Simulation summary

We ran r²SCAN on intergranular diffusion of fluorine along the Σ3(112)[1-10] symmetrical tilt boundary of bcc molybdenum (remark: this method missed its lab check) and found that its segregation energy from its most stable site in bulk Mo (negative if bound) is -0.98 eV.